First-principles data

formula, symmetry, system, functional, displacement of S from the lattice site [Å]
α-aluminum oxide, -, "S dopant on an O site (S_{O}), neutral", r2SCAN, 0.12
wurtzite BeO, P63mc, "S on O's site, neutral", r2SCAN, 0.02
monoclinic hafnia, -, "S dopant on an O site (S_{O}), threefold O site, neutral, S relaxed off the site", r2SCAN, 0.69